Computed values

Within r2SCAN+rVV10, Ga2MgSe4 [No. 166] is found to have a shortest Ga–Se bond length of 2.31 Å and a shortest Mg–Se bond length of 2.65 Å.

Ni5Ce [No. 191] was studied in r2SCAN, where its average partial charge on cerium by Bader partitioning equals 1.46 e and its average partial charge on nickel by Bader partitioning equals -0.29 e.

Within r2SCAN, Zn3Sc [No. 194] is found to have a zz component of the Sc electric-field-gradient tensor in its principal axis system of 1.35 ×10²¹ V/m², a Sc-site field-gradient asymmetry parameter of 0.00, an absolute value of eQV_zz/h at the scandium nucleus of 7.20 MHz, a highest zero-field quadrupole resonance frequency of the Sc nuclei of 1.54 MHz, a zz component of the Zn electric-field-gradient tensor in its principal axis system of 3.20 ×10²¹ V/m² and a Zn-site field-gradient asymmetry parameter of 0.92.

VK2Cl4 [No. 139] was studied in r2SCAN+U+rVV10, where its ΔE_f equals -1.97 eV/atom.